We ran HSE06 on GeSiC₃ (R3̄m) and found that its theoretical min. direct gap is 1.716 eV.

We ran PET-OMAD-S (machine-learned potential) on GeSi5 (Imm2) (at 6 GPa) and found that its lattice thermal conductivity (κ_xx + κ_yy + κ_zz)/3 at room temperature is 41.76 W m-1 K-1 and its isotropic average of the lattice thermal conductivity tensor at room temperature in the absence of isotopic disorder is 44.85 W m-1 K-1.

We ran HSE06 on W₃TaSi₈ (P4/mmm) and found that its theoretical E_gap is 0.00 eV.

When ZrTe2 (R-3m) (-1.2% uniaxial strain along [11-20]) is calculated with rVV10, the mean atomic volume is 32.2 Å^3/atom.

We ran HSE06 on ZnHgTe₂ (P3m1) (under biaxial strain of +3% in the (112̄0) plane) and found that its theoretical E_gap is 0.39 eV.

We ran HSE06 on TlI (Fm3̄m) (remark: without LO-TO splitting) and found that its top zone-centre optical mode is 43 cm⁻¹. Experimentally, TlI (CsCl type, Pm-3m) has a zone-centre TO phonon of 52 cm⁻¹.

When InSbSe₃ (Cmc2₁) (uniaxially strained by +3% along [100]) is calculated with r²SCAN+D3(BJ), the lowest zone-centre optic mode frequency (negative when imaginary) is 37.76 cm⁻¹.

We ran r2SCAN on Li₂CrOF₅ (Cm) and found that its volumetric mass density is 2.939 g/cc, its nearest-neighbor distance averaged over all atoms is 1.772 Å, its cell parameter a is 4.994 Å, its unit cell dimension b is 8.855 Å, its lattice parameter c is 4.744 Å and its β angle of the conventional unit cell is 107.7 degrees.

We ran PET-OMAD-S (machine-learned potential) on CGeSi4 (P3m1) and found that its bulk modulus K is 99 GPa.

When HgMgZn₂SeTe₃ (Pm) is calculated with LDA (remark: doubtful: it includes the strain energy of another functional's geometry), the heat of formation is -0.45 eV/atom.

We ran r2SCAN on HgCdSn₂Se₄ (C2/m) and found that its mean atomic volume is 26.0 Å^3/atom.

When 4H-ZnS is calculated with DD-RSH-CAM, the theoretical min. direct gap is 3.886 eV. Experimentally, it has a band gap of 3.85 eV (4H).

We ran PBEsol on PbCd₅Te₅S (R3) and found that its Θ_D (elastic) is 130.5 K.

We ran SevenNet-0 (machine-learned potential) on Cd₂Sc₃InO₈ (R3̄m) and found that its mean atomic volume is 13.7 Å^3/atom.

When GeSb2Se4 (R-3m) (at 0.5 GPa) is calculated with LDA, the lowest zone-centre optic mode frequency (negative when imaginary) is 45.44 cm⁻¹.

When SrInAlTe2Se2 (Pnc2) is calculated with PET-MAD-S 1.6 (machine-learned potential), the polycrystalline transverse sound velocity is 1.782 km s⁻¹ and the Θ_D (elastic) is 185.1 K.